Simulation summary

When Co(Zr) in monoclinic zirconium(IV) oxide (charge -1, spin 2, about C1 symmetry, nucleus: Co with 5 O at 1.89 to 2.30 Å, part of the defect and with the most spin) is calculated with DD-PBE0 on HSE06 geometries (remark: transition-metal guests' couplings missed their lab check; the orbital term is left out, and may be large), the isotropic ⁵⁹Co hyperfine coupling a is -158 MHz and the axial ⁵⁹Co hyperfine coupling b (A∥ = a + 2b) is 45.0 MHz. When Co(Ti) in tetragonal strontium titanium trioxide (charge +1, spin 1, about C1 symmetry, nucleus: Co with 6 O at 1.75 to 1.99 Å, part of the defect and with the most spin) is calculated with HSE06 hybrid DFT (remark: transition-metal guests' couplings missed their lab check; a lower, rearranged state exists; some of the distortion may be the host's own; the orbital term is left out, and may be large), the isotropic ⁵⁹Co hyperfine coupling a is -87.5 MHz and the axial ⁵⁹Co hyperfine coupling b (A∥ = a + 2b) is 66.9 MHz. We ran DD-PBE0 on HSE06 geometries on Co(Ti) in anatase titanium(IV) oxide [I41/amd] (charge -2, spin 3/2, about C2 symmetry, nucleus: Co with 6 O at 2.02 to 2.13 Å, part of the defect and with the most spin) (remark: transition-metal guests' couplings missed their lab check; the orbital term is left out, and may be large) and found that its isotropic ⁵⁹Co hyperfine coupling a is -159 MHz and its axial ⁵⁹Co hyperfine coupling b (A∥ = a + 2b) is 27.9 MHz. When Co on Si's site in zinc-blende SiGe [F-43m] (an ordered alloy, charge -2, spin 3/2, about Td symmetry, nucleus: Co with 4 Ge at 2.36 Å, part of the defect and with the most spin) is calculated with HSE06 hybrid DFT (remark: transition-metal guests' couplings missed their lab check; the orbital term is left out, and may be large), the isotropic ⁵⁹Co hyperfine coupling a is -62.2 MHz and the axial ⁵⁹Co hyperfine coupling b (A∥ = a + 2b) is 0.00 MHz. We ran r2SCAN on HSE06 geometries on interstitial Co in alpha-Al2O3 [R-3c] (charge +1, spin 1, about S6 symmetry, nucleus: Co with 6 O at 2.05 Å and 2 Al at 2.18 Å, part of the defect and with the most spin) (remark: transition-metal guests' couplings missed their lab check; the orbital term is left out, and may be large; in a test radical the isotropic part was over 25% off the all-electron value) and found that its isotropic ⁵⁹Co hyperfine coupling a is -168 MHz and its axial ⁵⁹Co hyperfine coupling b (A∥ = a + 2b) is -18.7 MHz. When Co on Mg's site in MgO [Fm-3m] (charge +2, spin 1/2, about D3d symmetry, nucleus: Co with 6 O at 1.92 Å, part of the defect and with the most spin) is calculated with HSE06 hybrid DFT (remark: transition-metal guests' couplings missed their lab check; the orbital term is left out, and may be large), the isotropic ⁵⁹Co hyperfine coupling a is -99.7 MHz and the axial ⁵⁹Co hyperfine coupling b (A∥ = a + 2b) is 138 MHz.